Calculated properties

compound  space group  case  method  remark  result
Hf3Ni7  P-1, #2  r2SCAN-relaxed structure, a < b < c  r²SCAN+SOC  -  ρλ product (constant mean free path, from the direction-averaged conductivity) 23.7 ×10⁻¹⁶ Ω m²
Au2Ga  Cmc2_1, #36  structure optimized with r2SCAN, axes chosen so that b > c > a  PBEsol  -  (ρ₀λ)_a, constant mean free path 22.8 ×10⁻¹⁶ Ω m²; (ρ₀λ)_b, constant mean free path 24.6 ×10⁻¹⁶ Ω m²; ρ₀λ product along c (constant mean free path approximation) 27.1 ×10⁻¹⁶ Ω m²; ρλ product (constant mean free path, from the direction-averaged conductivity) 24.7 ×10⁻¹⁶ Ω m²
B2 ScAg  -  -  r²SCAN  not checked against measurements  ρ₀ × λ, isotropic constant electron mean free path 9.86 ×10⁻¹⁶ Ω m²
face-centered cubic Tl  -  at the r2SCAN equilibrium geometry  r²SCAN+SOC  the lattice has imaginary phonons at 295 K in one or more functionals  ρ₀ × λ, isotropic constant electron mean free path 9.10 ×10⁻¹⁶ Ω m²